First-principles data

Crystal	Symmetry	System	Functional	Average volume per atom [Å3/atom]
hafnium nickel phosphide HfNiP	P-6m2	-	LDA	13.6
Cd3Mg3Se5Te	P3m1	-	PBEsol	28.2
Pt-Pd-Cu compound PtPdCu6	P4/mmm	-	PBEsol	12.3
La-Fe-Bi compound La3FeBi	R3m	+1% biaxial strain in the (0001) plane	LDA	27.5
magnesium gallium selenide MgGa2Se4	R-3m	-	r2SCAN+rVV10	24.0
silver gold selenide AgAuSe2	C2/m	-	PBEsol	21.8
Mg3ZnO4	Pmmm	at 12 GPa	BLYP	9.4
Si5Sn	P3m1	-	LDA	21.5